Simulation summary

Crystal; Space group; Method; Longitudinal sound velocity v_l (polycrystalline) [km s⁻¹]; Polycrystalline shear wave velocity [km s⁻¹]; Debye temperature from elastic constants [K]
CsNa2SbSe3S; #8; DFT (PBEsol); 2.686; 1.399; 147.2
Tl4SbBi3; #215; PET-OMAD-S (machine-learned potential); 2.329; 1.101; 108.7
ScHfIrPd; #216; MACE-MPA-0 (machine-learned potential); 4.080; 1.701; 219.7
LiVPtZn; #216; PET-OMat-S (machine-learned potential); 4.882; 2.442; 341.9
WMoRh2; #47; DFT (PBEsol); 6.156; 3.446; 469.9
AlGa3P2Sb2; #6; DFT (PBEsol); 4.987; 2.842; 325.6
SnGe3S8; #5; DFT (PBEsol); 3.216; 1.873; 212.8
WMoCoAl; #216; MACE-MPA-0 (machine-learned potential); 5.570; 2.511; 350.6